Simulation summary

Crystal & Symmetry & Functional & Result \\
\hline
As$_{8}$Se$_{9}$ & R-3m & r2SCAN+rVV10 & As–As nearest-neighbor distance 2.54 angstrom; shortest As–Se bond length 2.61 angstrom \\
Ti$_{3}$Fe$_{5}$B$_{2}$ & P4/mbm & DFT-r2SCAN & shortest Fe–B bond length 2.07 angstrom; shortest Ti–B bond length 2.47 angstrom; shortest Ti–Fe bond length 2.47 angstrom \\
Rb$_{3}$NdDy$_{2}$S$_{6}$ & C2/m & r2SCAN+rVV10 & shortest Dy–S bond length 2.77 angstrom; shortest Nd–S bond length 2.84 angstrom; shortest Rb–S bond length 3.27 angstrom \\
KErCl$_{4}$ & C2/c & r2SCAN+rVV10 & shortest Er–Cl bond length 2.53 angstrom; shortest K–Cl bond length 3.12 angstrom \\
Pt$_{12}$ZnSb$_{3}$ & P4/mmm & DFT-r2SCAN & shortest Pt–Sb bond length 2.75 angstrom; Pt–Pt nearest-neighbor distance 2.77 angstrom; shortest Pt–Zn bond length 2.77 angstrom \\
LiBiPt$_{2}$O$_{4}$ & P4/nmm & DFT-r2SCAN & shortest Li–O bond length 1.93 angstrom; shortest Pt–O bond length 2.03 angstrom; shortest Bi–O bond length 2.28 angstrom \\
FrNp$_{2}$O$_{6}$ & P-1 & r2SCAN+U & shortest Np–O bond length 1.93 angstrom; shortest Fr–O bond length 3.45 angstrom \\
V$_{6}$AlP & Pm-3 & DFT-r2SCAN & V–V nearest-neighbor distance 2.26 angstrom; shortest V–P bond length 2.61 angstrom; shortest V–Al bond length 2.64 angstrom \\
Y$_{2}$Si$_{3}$ & Imm2 & DFT-r2SCAN & Si–Si nearest-neighbor distance 2.31 angstrom; shortest Y–Si bond length 2.94 angstrom \\
Ti$_{4}$CBi$_{2}$ & Pbam & DFT-r2SCAN & shortest Ti–C bond length 2.03 angstrom; shortest Ti–Bi bond length 2.82 angstrom \\
Sr$_{2}$PbV$_{2}$O$_{8}$ & R3m & DFT-r2SCAN & shortest V–O bond length 1.69 angstrom; shortest Pb–O bond length 2.39 angstrom; shortest Sr–O bond length 2.43 angstrom \\
LaGa$_{5}$ & I4/mmm & DFT-r2SCAN & Ga–Ga nearest-neighbor distance 2.44 angstrom; shortest La–Ga bond length 3.31 angstrom \\
Ta$_{5}$Mn$_{3}$ & P4/mmm & DFT-r2SCAN & shortest Ta–Mn bond length 2.64 angstrom \\
MoCrNi$_{6}$ & Fmmm & DFT-r2SCAN & Ni–Ni nearest-neighbor distance 2.43 angstrom; shortest Cr–Ni bond length 2.50 angstrom; shortest Mo–Ni bond length 2.51 angstrom \\
Pt$_{2}$VSe$_{3}$ & P2$_{1}$/m & r2SCAN+rVV10 & shortest Pt–Se bond length 2.43 angstrom; shortest V–Se bond length 2.44 angstrom \\
V4ZnC3 & P63/mmc & DFT-r2SCAN & shortest V–C bond length 1.97 angstrom; shortest V–Zn bond length 2.73 angstrom \\
Cu6Au3Ga & P21/m & DFT-r2SCAN & shortest Cu–Ga bond length 2.49 angstrom; Cu–Cu nearest-neighbor distance 2.57 angstrom; shortest Cu–Au bond length 2.58 angstrom \\
LuPtIn & P-62m & DFT-r2SCAN & shortest Pt–In bond length 2.74 angstrom; shortest Lu–Pt bond length 2.97 angstrom \\
Rh$_{5}$Be$_{7}$ & Immm & DFT-r2SCAN & shortest Rh–Be bond length 2.26 angstrom; Be–Be nearest-neighbor distance 2.46 angstrom \\
Sc3OsC4 & Immm & DFT-r2SCAN & C–C nearest-neighbor distance 1.44 angstrom; shortest Os–C bond length 2.19 angstrom; shortest Sc–C bond length 2.35 angstrom \\
C13H9CoNO5 & No. 15 & r2SCAN+rVV10 & shortest H–C bond length 1.08 angstrom; shortest C–O bond length 1.26 angstrom; shortest N–O bond length 1.33 angstrom; C–C nearest-neighbor distance 1.38 angstrom; shortest Co–O bond length 2.02 angstrom \\
Ba2TiTaS6 & R-3m & DFT-r2SCAN & shortest Ti–S bond length 2.39 angstrom; shortest Ta–S bond length 2.43 angstrom; shortest Ba–S bond length 3.38 angstrom \\
La$_{4}$P$_{3}$Cl & Cmmm & r2SCAN+rVV10 & shortest La–P bond length 2.92 angstrom; shortest La–Cl bond length 3.07 angstrom \\
AcAgOSe & P4/nmm & DFT-r2SCAN & shortest Ac–O bond length 2.48 angstrom; shortest Ag–Se bond length 2.77 angstrom \\
RuRh5Pt6 & Immm & DFT-r2SCAN & shortest Rh–Pt bond length 2.71 angstrom; Rh–Rh nearest-neighbor distance 2.72 angstrom; shortest Ru–Rh bond length 2.72 angstrom \\
Y$_{6}$CoNi & Pmc2$_{1}$ & DFT-r2SCAN & shortest Y–Co bond length 2.63 angstrom; shortest Y–Ni bond length 2.71 angstrom \\
Eu$_{2}$RuRh$_{4}$B$_{4}$ & Fmmm & DFT-r2SCAN & shortest Rh–B bond length 2.12 angstrom; shortest Ru–B bond length 2.16 angstrom; shortest Eu–B bond length 3.00 angstrom \\
HfCo2Pd & P4/mmm & DFT-r2SCAN & Co–Co nearest-neighbor distance 2.69 angstrom; shortest Hf–Pd bond length 2.69 angstrom \\
Ba$_{2}$LaTe$_{3}$ & P-3m1 & r2SCAN+rVV10 & shortest La–Te bond length 3.29 angstrom; shortest Ba–Te bond length 3.45 angstrom \\
Y$_{2}$Nb$_{2}$C$_{3}$ & C2/m & DFT-r2SCAN & shortest Nb–C bond length 2.14 angstrom; shortest Y–C bond length 2.50 angstrom \\
Ba$_{4}$La$_{4}$Cu$_{4}$O$_{9}$(BO$_{3}$)$_{3}$ & Pmm2 & r2SCAN+U & shortest B–O bond length 1.37 angstrom; shortest Cu–O bond length 1.94 angstrom; shortest La–O bond length 2.40 angstrom; shortest Ba–O bond length 2.73 angstrom \\
PdZnAl$_{4}$ & I4$_{1}$/amd & DFT-r2SCAN & shortest Pd–Al bond length 2.54 angstrom; shortest Zn–Al bond length 2.57 angstrom \\